DFT results

Q: What does LAK give for NbSnTe2SSe (space group Pm) (remark: doubtful: it includes the strain energy of another functional's geometry)?
A: The ΔE_mix vs. Pm NbSnS3Se and Pm NbSnTe3Se is 3.381 meV per atom.

Q: What does rev-vdW-DF2 give for Nb1 S2 Se1 Sn1 Te1 (space group Cm) (remark: doubtful: it includes the strain energy of another functional's geometry)?
A: The ΔE_mix vs. Pm NbSnS3Se and Pm NbSnTe3Se is 30.61 meV per atom.